Task: estimate the DFT-LDA result for InScPt2Ga2 (P-3m1).
Answer: electronic DOS in a window of about ±0.2 eV centered on the Fermi energy 0.462 states/eV per atom

Q: What does HSE06 hybrid DFT give for ω-titanium (under uniaxial strain of +0.5% in the [0001] direction) (remark: doubtful: the average over energy may be far from the value at the Fermi level itself, and can even change the other way)?
A: The electronic DOS in a window of about ±0.2 eV centered on the Fermi energy is 0.476 states/eV per atom.

Q: What does HSEsol give for TiCoPtZn (F-43m) (on the lattice of TiCoNiZn)?
A: The electronic DOS in a window of about ±0.2 eV centered on the Fermi energy is 0.225 states/eV per atom, the DOS spin polarization near E_F is 96.44 %, the modulus of rigidity (Hill average) is 117.3 GPa, the Hill Young's modulus E_H is 316.4 GPa, the second-order elastic constant C11 is 422.1 GPa and the second-order elastic constant C12 is 312.3 GPa.

Q: What does r²SCAN+rVV10 give for Nb2MoSe2Te4 (P3m1)?
A: The electronic DOS in a window of about ±0.2 eV centered on the Fermi energy is 0.714 states/eV per atom.

Task: estimate the r²SCAN+rVV10+SOC result for Ta3PbC (Cmcm).
Answer: electronic DOS in a window of about ±0.2 eV centered on the Fermi energy 0.491 states/eV per atom

Task: estimate the DFT (PBEsol) result for YPt7 (Fm-3m) (remark: doubtful).
Answer: electronic DOS in a window of about ±0.2 eV centered on the Fermi energy 0.996 states/eV per atom

Task: estimate the LAK result for Ru2AgCu5 (P3m1).
Answer: electronic DOS in a window of about ±0.2 eV centered on the Fermi energy 0.742 states/eV per atom

Q: What does HISS+SOC give for Ru2PtNiAl4 (P4mm) (on the lattice of Ru2CoNiAl4)?
A: The electronic DOS in a window of about ±0.2 eV centered on the Fermi energy is 0.218 states/eV per atom.

Q: What does rMS-RPBEl give for Pd5Ag (C2/m)?
A: The electronic DOS in a window of about ±0.2 eV centered on the Fermi energy is 1.645 states/eV per atom.

Q: What does DFT-LDA give for MgSn3S2Se2 (R-3m)?
A: The electronic DOS in a window of about ±0.2 eV centered on the Fermi energy is 0.040 states/eV per atom.

Q: What does LAK give for HfV3Pb2C2 (P3m1)?
A: The electronic DOS in a window of about ±0.2 eV centered on the Fermi energy is 0.522 states/eV per atom.

Task: estimate the PBEsol+SOC result for Pt2Co2GeSi3 (Pm).
Answer: electronic DOS in a window of about ±0.2 eV centered on the Fermi energy 0.246 states/eV per atom